Simulation summary

r2SCAN+U predicts that Zn3VO5 (P-1) has a mass per unit volume of 5.74 g/cm^3 and a decomposition energy (negative if stable) of 86 meV atom⁻¹. r2SCAN meta-GGA gives AlTiTaN₄ (C2/m) a formation energy of -1.37 eV per atom. r2SCAN meta-GGA gives Ba₃La₂V₅O₁₅ (P4/mmm) a shear elastic modulus of 99 GPa and a Young's modulus of 248 GPa. r2SCAN meta-GGA predicts that SiB₂₄C (P4̄n2) has a volume of 7.5 Å³ per atom. r2SCAN+U gives Ba₂MnF₇ (P1̄) a calculated minimum direct energy gap of 2.64 eV. r2SCAN meta-GGA predicts that B₃NO₆ (C2) has an optical dielectric constant calculated with r2SCAN of 1.68. DFT-LDA gives rock-salt ThN (Fm3̄m) a calculated band gap E_g of 0.00 eV. r2SCAN meta-GGA gives NbF (P2₁/c) a formation energy of -2.02 eV per atom. r2SCAN meta-GGA gives Ca₂MnV₃O₆ (C2/m) (remark: the magnetic order is undecided) a magnetic moment of 0.17 μB per atom. r2SCAN meta-GGA gives FeGa2Sn (Pnma) a volume of 16.7 Å³ per atom. r2SCAN meta-GGA predicts that Ni₂WAl (P1̄) has a formation energy of -0.30 eV per atom. HSE06 hybrid DFT predicts that As₂Se₃ (R3̄m) has a calculated band gap E_g of 0.83 eV. When As2Se3 (amorphous) is measured, the optical gap is 1.76 eV (Tauc plot).